Calculated properties

surface reaction OH(ads) → H(ads) + O(ads) on Ru(10-15); harmonic transition-state theory on r²SCAN+rVV10//rev-vdW-DF2 (remark: the same calculation in rev-vdW-DF2 missed its lab check on barriers); log10 kf(200 °C) in s⁻¹: 4.7; log10 kf(300 °C) in s⁻¹: 6.1; log10 kf(400 °C) in s⁻¹: 7.1; base-10 logarithm of the per-site reverse rate constant in s⁻¹ at 300 °C and unit coverages: 1.7
reaction Si(CH3)3(N(CH3)2)* → Si(CH3)2(N(CH3)2)* + CH3* on Mo(110); harmonic transition-state theory on RPBE//rev-vdW-DF2 (remark: the reactant is unbound in this method, so this means little); log10 kf(200 °C) in s⁻¹: 3.2; log10 kf(300 °C) in s⁻¹: 4.6; log10 kf(400 °C) in s⁻¹: 5.6
reaction Ir(MeCp)(chd)* + O* → Ir(MeCp)* + cyclo[CH(O)CHCH2CH2CHCH]* on Ir(111) precovered with 7.4 O per nm², 1.61 nm² cell, chd: 1,3-cyclohexadiene; harmonic transition-state theory on optB88-vdW//rev-vdW-DF2 (remark: the same calculation in rev-vdW-DF2 missed its lab check on clean surfaces' barriers; an adsorbed state may be short-lived; the path may rise further; only an estimate, as no saddle converged; may be too fast, as any rise to the separated fragments isn't counted); log10 k_fwd (s⁻¹ per site, unit coverages) at 200 °C: -0.9; log10 k_fwd (s⁻¹ per site, unit coverages) at 300 °C: 1.5; log10 k_fwd (s⁻¹ per site, unit coverages) at 400 °C: 3.2
surface reaction CH2CH_ads → CH2C_ads + H_ads on single-crystal Rh(111); harmonic transition-state theory on r²SCAN+rVV10//rev-vdW-DF2 (remark: the same calculation in rev-vdW-DF2 missed its lab check on barriers; the slab's lower magnetic state isn't used); log10 kf(200 °C) in s⁻¹: 12.4; log10 kf(300 °C) in s⁻¹: 12.6; log10 kf(400 °C) in s⁻¹: 12.6; base-10 logarithm of the per-site reverse rate constant in s⁻¹ at 300 °C and unit coverages: 7.3